{"formula": "ZrIrSn", "sg": "#190", "case": "Al(Sn), 1 in 12", "xc": "r2SCAN-L", "density of states N(E) averaged over approximately EF ± 0.4 eV [states/eV per atom]": 0.376}
{"formula": "InSb", "sg": "Cmcm", "case": "Ga substituting for In (site 1 of 2), 8.33% Ga", "xc": "HSE06", "remark": "doubtful: the k-mesh, or the interpolation on it, may be too coarse", "density of states N(E) averaged over approximately EF ± 0.4 eV [states/eV per atom]": 0.312}